Simulation summary

formula  space group  case  functional  result
NbS3  P2_1/m  -  rev-vdW-DF2  volume 18.1 Å³/atom
ilmenite NaSbO3  R-3  gap: HSE06, wavelength: 589, thickness: 500  r2SCAN  theoretical Kane energy of the transition across the least direct gap 0.00 eV